Computed values

| compound | system | functional | remark | result |
|---|---|---|---|---|
| TiN (100), bare | bis(ethylcyclopentadienyl)ruthenium adsorbed on a full inhibitor layer of isopropanol (bound by iPrOH → C3H7O* + ½ H2; 5.0 per nm²), less one molecule per cell,, 1.78 nm² supercell | transition-state theory on optB88-vdW//r2SCAN+rVV10 | not checked against measurements; with estimated vibrations | Arrhenius activation energy Ea,des for desorption of the intact molecule, T = 250 °C 0.86 eV; log10 k_des (k_des in s⁻¹) for desorption of the intact molecule at 150 °C 7.9; log10 k_des (k_des in s⁻¹) for desorption of the intact molecule at 250 °C 9.9; log10 k_des (k_des in s⁻¹) for desorption of the intact molecule at 350 °C 11.2 |
| polar orthorhombic (Pca21) HfO2 | (111) film, 0% biaxial strain, homogeneous switching via Pbcm with O crossing the cation planes | r2SCAN+rVV10 | not checked against measurements | transition-state energy for polarization switching, relative to the initial polar state 171.1 meV per formula unit; ferroelectric polarization Ps along c, half of the total reversal 2P_s 68.1 μC/cm²; out-of-plane spontaneous polarisation 39.7 μC/cm² |
| H3O⁺-assisted hydrolysis of the Ti–N bond of Ti(OH)3-NHTi(OH)3 (a model cluster for the oxidized titanium nitride surface) in water | reactants plus 3 explicit H2O, etchant conc. 1 M, hydrolysis route | r2SCAN-D4/SMD//B3LYP-D4 | this method missed its lab check; includes the metal's uptake of water; the metal may hold too few waters; forms with a further bridge, which can be much lower, were left out | ΔG(separated reactants → reactant complex) at 25 °C -37.1 kJ mol⁻¹; Gibbs energy of the activated complex for titanium–nitrogen bond rupture minus that of the isolated reactants at 25 °C -6.9 kJ mol⁻¹; Gibbs free energy of the product complex relative to the separated reactants at 25 °C -82.5 kJ mol⁻¹ |
| Ru(0001) (clean surface) | reaction Ru(chd)(CO)3 → Ru(chd)(CO)2* + CO* (Ru(chd)(CO)3 = tricarbonyl(1,3-cyclohexadiene)ruthenium) at a full inhibitor layer of trimethoxy(propyl)silane (bound by Si(nPr)(OMe)3 → SiC6H15O3* + ½ H2; 1.9 per nm²), less one molecule per cell,, 1.57 nm² supercell | r2SCAN+rVV10 | not checked against measurements; an unconfirmed saddle | saddle-point energy relative to the isolated reactants -4.15 eV; change in transition-state energy on inhibition, inhibited minus uninhibited, most favourable site on each surface -0.09 eV |
| (41-51) twin boundary of WC-structured TaN | - | r²SCAN | not checked against measurements; a lower structure may exist | W_sep referenced to bulk-cut surfaces after relaxation 3.31 J m⁻² |
| (10-14) facet of MgCl2 | reaction Mg(NH2)2* → Mg vacancy + Mg(NH2)2(g) at a top Mg atom (originally bonded to 5 Cl), 1.56 nm² surface cell | ωB97M-V//r2SCAN+rVV10 | not checked against measurements | energy required for desorption of the etch product 4.37 eV |
| amorphous In-Zn mixed oxide with a molar In-to-Zn ratio of 2:1 | O atom (bonded to 2 In and 2 Zn; 3.54 Å from the defect) at interstitial H (charge +1; as a hydroxyl; nearest metals In at 2.6 Å, In at 2.6 Å, Zn at 2.7 Å, Zn at 2.8 Å and Zn at 3.0 Å) | LAK on r2SCAN geometries | such values missed their lab check; a learned potential made the glass; includes a lasting rearrangement of the glass | ¹⁷O quadrupole coupling constant (C_Q) -0.98 MHz |
| gas-phase dissociative ionization e⁻ + NHiPr → MeCH=NH + CH3⁺ + 2 e⁻ | parent molecule: isopropylaminyl radical | CCSD(T)//ωB97X-D3(BJ) | not checked against measurements | 0 K thermochemical limit for the reaction 10.47 eV |
| dissociative (e,2e) reaction of gas-phase SeBr(NH2) leading to neutral Se(NH2) and the Br⁺ ion | - | B2GP-PLYP-D3(BJ)//ωB97X-D3(BJ) | not checked against measurements | 0 K thermochemical limit for the reaction 13.71 eV |
| the reaction SiBrCl2* → SiBrCl* + Cl* on Si-terminated C49-TiSi2(021) (axes a < c < b) | - | harmonic transition-state theory on RPBE//rev-vdW-DF2 | the saddle has no imaginary mode on a rigid slab; the barrier may be too low, as DFT didn't follow the whole path | log10 of the forward rate constant in s⁻¹ at 200 °C 5.5; log10 of the forward rate constant in s⁻¹ at 300 °C 6.7; log10 of the forward rate constant in s⁻¹ at 400 °C 7.6; log₁₀(k_−1/s⁻¹), reverse step, per site with θ = 1 for each reacting adsorbate, T = 300 °C 2.4 |
| Sn in place of one Al atom in the top plane of the Al/Ni-terminated NiAl(110) surface | - | BEEF-vdW on rescaled rev-vdW-DF2 geometries | the same calculation in rev-vdW-DF2 missed its lab check on pure metals | substitutional defect formation energy with chemical potentials from solid α-Sn and solid Al 0.03 eV; segregation energy E_seg with respect to the same type of site at a depth of 4.2 Å (negative if this site is favoured) -1.65 eV |
| N on O's site in amorphous In-Ga-Zn oxide (In:Ga:Zn = 2:1:1) | at an O site originally bonded to Zn at 1.97 Å, In at 2.16 Å, In at 2.18 Å, In at 2.26 Å | HSE06 (relaxed in HSE06) | a learned potential made the glass; not checked against measurements, and a related check on crystals missed; one site in one model | (1+/0) CTL below the CBM 1.03 eV; (0/1-) CTL below the CBM 0.99 eV; (1+/1-) CTL above the VBM 1.45 eV; (1+/0) CTL above the VBM 1.43 eV; (0/1-) CTL above the VBM 1.47 eV |